First-principles data

formula  symmetry  case  functional  remark  result
pristine (100) surface of TiN  -  MoCl5 adsorbed on a full inhibitor layer of 1,3-dimethylimidazol-2-ylidene (bound by IMe → C5H7N2* + ½ H2; 3.4 per nm²), slab cell with a surface area of 1.78 nm²  r2SCAN+rVV10  -  shortest distance from the molecule's Mo to an inhibitor's C 2.65 Å; shortest distance from the molecule's Cl to the surface's Ti 2.59 Å; height of the precursor's Mo above the undisturbed layer's top heavy atom 0.5 Å; net Bader charge of the adsorbed molecule -1.65 e
NbNiB2  Pnma  r2SCAN cell and atomic positions, with c > a > b  HSE06  -  ballistic conductance per area (across the (001) plane) 0.187 ×10¹⁵ S/m²; ballistic conductance per area (across the (100) plane) 0.417 ×10¹⁵ S/m²; ballistic conductance per area (across the (010) plane) 0.358 ×10¹⁵ S/m²; ballistic conductance per area (across the (110) plane) 0.344 ×10¹⁵ S/m²; ballistic conductance per area (across the (101) plane) 0.357 ×10¹⁵ S/m²; ballistic conductance per area (across the (011) plane) 0.341 ×10¹⁵ S/m²
an isolated pair of neutral Tc and Cs atoms  -  lowest electronic state found, relative to the separate atoms  scalar-relativistic ωB97M-V  not checked against measurements  interaction energy (0.35 Å apart) 8862.9 eV; interaction energy (0.4 Å apart) 6116.2 eV; interaction energy (0.45 Å apart) 4414.9 eV; interaction energy (0.5 Å apart) 3281.4 eV; interaction energy (0.6 Å apart) 1873.9 eV; interaction energy (0.7 Å apart) 1086.3 eV
gas-phase dissociation TaF4(OtBu) → TaF4 + OtBu  -  -  B2GP-PLYP-D3(BJ)//ωB97X-D3(BJ)  not checked against measurements  bond dissociation energy at 0 K 5.01 eV
Hf0.5Zr0.5O2:Sn (6.25 cat%) in the monoclinic P21/c phase  -  lattice-matched to the polar phase's (111) plane under 0% biaxial strain, own minimum-energy orientation, cation disorder from a single Hf15Zr15Sn2O64 SQS  PBEsol  not checked against measurements; the monoclinic phase is strongly distorted  computed band gap (counting any defect levels) 3.85 eV
N on O's site in amorphous In-Zn oxide (In:Zn = 1:2)  -  mean over sites, Fermi level at the conduction band minimum, against ½N2 and ½O2  HSE06 (relaxed in HSE06)  a learned potential made the glass; not checked against measurements, and a related check on crystals missed  formation energy (charge +1) 5.07 eV; formation energy (charge 0) 4.66 eV; formation energy (charge -1) 4.03 eV
SiCl4* on the Si-terminated hexagonal MoSi2(10-11) surface  -  -  r2SCAN+rVV10//rev-vdW-DF2  the same calculation in rev-vdW-DF2 missed its lab check on binding energies  harmonic free energy of adsorption at 10 Pa (200 °C) 0.74 eV; harmonic free energy of adsorption at 10 Pa (300 °C) 0.97 eV; harmonic free energy of adsorption at 10 Pa (400 °C) 1.20 eV
the gas-phase dissociative electron attachment e⁻ + SBr → S + Br⁻  -  -  PBE0-D3(BJ)//ωB97X-D3(BJ)  not checked against measurements  thermochemical threshold energy at 0 K -0.62 eV
polar orthorhombic (Pca21) Hf0.5Zr0.5O2 with Sc on 12.5% of the cation sites and compensating vacancies on 3.12% of the O sites  -  stress-free, one quasi-random Hf14Zr14Sc4O62 cell, single domain, axis 1 the long one and 3 along the polarization as counted from fluorite  r2SCAN+rVV10  not checked against measurements  elastic constant C44 65 GPa; elastic constant C55 58 GPa; elastic constant C66 89 GPa
gaseous GeHMe⁺  -  doublet, cation of: hydrido(methyl)germanium  ωB97X-D3(BJ)  -  Ge-H distance (center to ligand) 1.550 Å; Ge-C distance 1.924 Å; C-Ge-H angle 119 degrees
AlF* on Mo(110)  -  -  rev-vdW-DF2  this method missed its lab check  adsorption energy (negative if bound) -2.54 eV; formation energy (against Al(s), HF(g) and H2(g)) -2.48 eV
gas-phase dissociative electron attachment e⁻ + tBuSH → (CH3)2CSH + CH3⁻  -  parent molecule: tert-butanethiol  CCSD(T)//ωB97X-D3(BJ)  not checked against measurements  thermochemical threshold energy at 0 K 3.49 eV
a-In–Ga–Zn–O with cation ratio In:Ga:Zn = 3:1:1  -  O atom (bonded to 3 In and 1 Ga; 2.84 Å from the defect) at interstitial H (charge -1; as a hydroxyl; nearest metals Zn at 2.3 Å, Zn at 2.5 Å, In at 2.5 Å, In at 2.8 Å and Ga at 3.0 Å)  r2SCAN  such values missed their lab check; a learned potential made the glass; metals trap two of the electrons, and in HSE06 such forms are almost never as stable as charge +1; includes a lasting rearrangement of the glass  quadrupole coupling C_Q of ¹⁷O -2.45 MHz; field-gradient asymmetry η 0.71
gaseous AuMe3(CNMe)  -  CNMe: methyl isocyanide  PBE0-D3(BJ)  -  dipole moment 6.75 D; HOMO energy -6.08 eV; computed HOMO-LUMO gap 5.27 eV; zero-point energy 411.5 kJ/mol; standard entropy at 298 K 475 J/(mol K); harmonic wavenumber of the strongest infrared band 2337 cm-1
second transition state in the aqueous cleavage of the Si-H bond of SiH(SiH3)2-H (a cluster model of silicon) by water (helped by F⁻)  -  3 further explicit waters, etchant at 1 mol/L, associative path; at this point: Si-H breaks and 2 H transfers  ωB97M-V/SMD//B3LYP-D4  -  Si-H Wiberg bond order (bond to the leaving group) 0.30; intrinsic atomic orbital charge on the central Si 0.57 e; intrinsic atomic orbital charge on the leaving H -0.31 e
CCHCHO* → CHCHC* + O* on Ir(111)  -  -  rev-vdW-DF2  this method missed its lab check  activation barrier from the adsorbed reactant 1.51 eV
amorphous SiO2 film surface with an areal OH density of 4.1/nm²  -  reaction [C2H5O]* + MoOCl4 → Cl* + [C2H5O]MoOCl3 at a full inhibitor layer of ethanol (bound by EtOH + OH* → C2H5O* + H2O; 3.4 per nm²), slab cell with a surface area of 1.45 nm²  r2SCAN+rVV10  an unconfirmed saddle; one patch of a glass that a learned potential made; the slab has a lower form  Bader charge of the reacting Si atom at the transition state 3.27 e; Bader charge of the reacting O atom at the transition state -1.08 e; Bader charge of the reacting Mo atom at the transition state 2.51 e; Bader charge of the reacting Cl atom at the transition state -0.71 e
reaction Al(CH3)2Cl* + RuCl4* → Al(CH3)2Cl2* + RuCl3* on the Al-terminated RuAl(100) surface  -  -  RPBE//rev-vdW-DF2  close to its periodic image, so may depend on the cell's size; further bonds break past the saddle  activation barrier from the separately adsorbed reactants 1.13 eV
substitutionally disordered FCC Au0.917In0.083  -  -  r2SCAN  -  mean Bader charge of Au -0.08 e; mean Bader charge of In 0.92 e
the aqueous cleavage of the Ge-H bond of GeH2(GeH3)-H (a cluster model of germanium) by water  -  3 further explicit waters, in pure water, direct path with no adduct  LC-ωPBE-D3(BJ)/SMD//B3LYP-D4  this method missed its lab check  Gibbs energy of the reactant complex relative to the separated reactants (25 °C) 20.5 kJ/mol; Gibbs energy of the transition state relative to the separated reactants (Ge-O forms, Ge-H breaks and 4 H transfers, 25 °C) 189.8 kJ/mol; Gibbs energy of the product complex relative to the separated reactants (25 °C) 22.7 kJ/mol
beta-Ga2O3  C2/m  vacancy of Ga, on the Ga site with 4 O neighbours at a mean 1.84 Å, net spin 1 μB at charge -2 and 0 μB at charge -3, in a metastable form at charge -2  r2SCAN  one charge is never the lowest (negative U); such energies were too low in their lab check  vertical emission energy if radiative (electron capture at charge -2) 0.95 eV; vertical photoionization energy (electron release from charge -3) 2.34 eV
a-In–Ga–Zn–O with cation ratio In:Ga:Zn = 1:3:6  -  Ga atom (bonded to 4 O; 2.34 Å from the defect) at interstitial H (charge -1; as H on metal; nearest metals Zn at 1.6 Å, Zn at 1.7 Å, Ga at 2.3 Å, Zn at 2.8 Å and In at 3.1 Å)  HSE06 on r2SCAN geometries  such values missed their lab check; a learned potential made the glass; usually not the lowest form at this charge  quadrupole coupling C_Q of ⁷¹Ga -14.7 MHz
aqueous [TiCl2(H2O)4]²⁺ ion  -  singlet with an octahedral ligand arrangement  ωB97M-V/SMD//B3LYP-D4 with no outer waters  -  intrinsic atomic orbital charge on Ti 1.35 e; mean intrinsic atomic orbital charge per Cl ligand -0.24 e; mean intrinsic atomic orbital charge per water ligand 0.28 e; intrinsic atomic orbital charge on the most positive H 0.470 e
LaPdIn2  Cmcm  r2SCAN structure, axes a < c < b  LAK + Boltzmann transport with a constant mean free path  the same calculation in r2SCAN missed its lab check; a component's sign depends on the scattering that is assumed  ordinary weak-field Hall coefficient at 295 K (negative if electron-like) (field along a) 1.74 ×10⁻¹⁰ m³/C; ordinary weak-field Hall coefficient at 295 K (negative if electron-like) (field along b) 3.65 ×10⁻¹⁰ m³/C; ordinary weak-field Hall coefficient at 295 K (negative if electron-like) (field along c) -0.061 ×10⁻¹⁰ m³/C; ordinary weak-field Hall coefficient at 295 K (negative if electron-like) (averaged over directions) 1.78 ×10⁻¹⁰ m³/C